MgTi$_3$V$_9$O$_{16}$ (R$\bar{3}$m) | r2SCAN+U | maximum magnetic moment on an individual atom: 2.15 μ_B | saturation magnetization: 0.00 T | energy by which FM order is favored over the best competing order: -216 meV per magnetic atom
Cu$_7$MgO$_8$ (P$\bar{1}$) | r2SCAN+U+rVV10 (remark: the magnetic order is undecided) | maximum magnetic moment on an individual atom: 0.67 μ_B | saturation magnetization: 0.07 T | energy by which FM order is favored over the best competing order: -60.1 meV per magnetic atom
MnBe4Al (P-6m2) | r2SCAN | maximum magnetic moment on an individual atom: 2.51 μ_B | saturation magnetization: 0.00 T | unsigned degree of spin polarisation at E$_F$: 0.00 % | energy by which FM order is favored over the best competing order: -43 meV per magnetic atom
CdFe$_4$V$_2$O$_{12}$ (R3m) | r2SCAN+U | maximum magnetic moment on an individual atom: 3.80 μ_B | saturation magnetization: 0.00 T | energy by which FM order is favored over the best competing order: -215 meV per magnetic atom
La$_2$VO$_5$ (Pnma) | r2SCAN+U (remark: the magnetic order is undecided) | maximum magnetic moment on an individual atom: 0.74 μ_B | saturation magnetization: 0.00 T | energy by which FM order is favored over the best competing order: 0.0 meV per magnetic atom
spinel MgTi$_2$S$_4$ (Fd$\bar{3}$m) | r2SCAN (remark: the magnetic order is undecided) | maximum magnetic moment on an individual atom: 0.80 μ_B | saturation magnetization: 0.17 T | unsigned degree of spin polarisation at E$_F$: 100 % | energy by which FM order is favored over the best competing order: 2 meV per magnetic atom
ThMnAsN (P4/nmm) | r2SCAN | maximum magnetic moment on an individual atom: 3.89 μ_B | saturation magnetization: 0.00 T | energy by which FM order is favored over the best competing order: -472.5 meV per magnetic atom
Cu$_2$Fe$_2$TeSe$_3$ (C2) | r2SCAN | maximum magnetic moment on an individual atom: 3.40 μ_B | saturation magnetization: 0.00 T | energy by which FM order is favored over the best competing order: -319 meV per magnetic atom
Ba$_2$Zn$_{11}$Mn$_2$As$_2$Te$_6$Se$_6$ (P222$_1$) | r2SCAN+rVV10 | maximum magnetic moment on an individual atom: 3.92 μ_B | saturation magnetization: 0.00 T | energy by which FM order is favored over the best competing order: -461 meV per magnetic atom
MnCo$_2$B (Amm2) | r2SCAN | maximum magnetic moment on an individual atom: 3.27 μ_B | saturation magnetization: 0.00 T | unsigned degree of spin polarisation at E$_F$: 0.00 % | energy by which FM order is favored over the best competing order: -7 meV per magnetic atom
Cu2Ni3O5 (C2/m) | r2SCAN+U | maximum magnetic moment on an individual atom: 1.65 μ_B | saturation magnetization: 0.00 T | energy by which FM order is favored over the best competing order: -60 meV per magnetic atom
Mg3Ni2Mn3O8 (C222) | r2SCAN+U (remark: the magnetic order is undecided) | maximum magnetic moment on an individual atom: 4.23 μ_B | saturation magnetization: 0.00 T | energy by which FM order is favored over the best competing order: -61 meV per magnetic atom
FePdAu$_2$ (P4/mmm) | r2SCAN | maximum magnetic moment on an individual atom: 3.40 μ_B | saturation magnetization: 0.00 T | unsigned degree of spin polarisation at E$_F$: 0.00 % | energy by which FM order is favored over the best competing order: -43 meV per magnetic atom
HfCoRhSn (F$\bar{4}$3m) | r2SCAN | maximum magnetic moment on an individual atom: 1.65 μ_B | saturation magnetization: 0.36 T | unsigned degree of spin polarisation at E$_F$: 100 % | energy by which FM order is favored over the best competing order: 21 meV per magnetic atom
CrV$_2$O$_6$ (Pc) | r2SCAN+U | maximum magnetic moment on an individual atom: 2.33 μ_B | saturation magnetization: 0.52 T | energy by which FM order is favored over the best competing order: 1 meV per magnetic atom
ZrNb$_2$Fe$_4$Co (R3m) | r2SCAN | maximum magnetic moment on an individual atom: 2.60 μ_B | saturation magnetization: 0.98 T | unsigned degree of spin polarisation at E$_F$: 19 % | energy by which FM order is favored over the best competing order: 18 meV per magnetic atom